First-principles data

| formula | space group | system | method | remark | result |
|---|---|---|---|---|---|
| CaPdZnGa | R3m | - | PET-OMAD-S (machine-learned potential) | - | V/N 20.1 A^3/atom |
| InAl2PAs2 | P3m1, #156 | - | HSE06 | doubtful: it includes the strain energy of another functional's geometry | ΔHf -0.53 eV atom⁻¹ |
| AuAgIn3Sn | Pmm2, #25 | - | HSE06 | - | calculated bandgap energy 0.00 eV |
| rutile RuO2 | - | -2.25% biaxial strain in the (001) plane | HISS | - | DOS near EF (about ±0.2 eV) 0.088 states/eV per atom; E_strain 17.23 meV per atom; direction-averaged in-plane stress σip (positive for tension) -12.49 GPa |
| RhCu2Ag2 | C2/m, #12 | - | MACE-MPA-0 (machine-learned potential) | - | S-wave velocity of the polycrystalline material 1.763 km/s; Debye temperature from elastic constants 240.6 K |
| Ti2Si2O7 | C2/m, #12 | - | r2SCAN | doubtful: it relaxed to a cell whose proportions differ from the given one's by over 8% | maximum local spin moment 0.802 Bohr magnetons |
| MgCdZn2TeSe3 | Cm, #8 | +0.75% shear strain between [010] and [001] | r2SCAN | - | calculated bandgap energy 1.73 eV |
| ZnGa3 | P-6m2 | on the lattice of ZnAl3 | r2SCAN | without LO-TO splitting | highest-frequency Γ mode without LO–TO splitting 195 cm^-1 |
| CdSnGe2P4 | I-4, #82 | - | PET-OMat-S (machine-learned potential) | without LO-TO splitting | highest-frequency Γ mode without LO–TO splitting 322 cm^-1 |
| Pb2Sb2O4BrCl | Amm2, #38 | +0.8% uniaxial strain along [001] | PBEsol | - | static εr 27.5 |
| chalcostibite CuSbS2 | Pnma | +2.4% biaxial strain in the (100) plane | r2SCAN | - | E_strain 7.297 meV per atom; direction-averaged in-plane stress σip (positive for tension) 2.145 GPa |
| CaScPt2Ga2 | P-3m1 | - | PBEsol | - | (ρλ)_ab 9.891 10⁻¹⁶ Ω m²; ρλ figure of merit for c-axis transport 16.58 10⁻¹⁶ Ω m²; Poisson's ratio from the Hill-averaged bulk and shear moduli 0.328; vL (polycrystal) 3.786 km/s; S-wave velocity of the polycrystalline material 1.915 km/s; Debye temperature from elastic constants 240.2 K |